| crystal | symmetry | system | functional | remark | result |
|---|---|---|---|---|---|
| Zr3SiO8 | Pmmm | in the unit cell of Zr3TiO8 | DFT-r2SCAN | - | average electron effective mass 0.99 m0 |
| YSc | P-6m2 | (0001) biaxial strain, ε = +2.4% | DFT-PBE | without LO-TO splitting | top zone-centre optical mode 193 cm^-1 |
| TiTaNbC3 | P3m1 | - | MACE-MPA-0 (machine-learned potential) | - | bulk modulus 319 GPa |
| NaTaN2 | R-3m | (0001) biaxial strain, ε = +3% | PET-OMat-S+D3(BJ) (machine-learned potential) | - | cell volume per atom 12 Å³ per atom |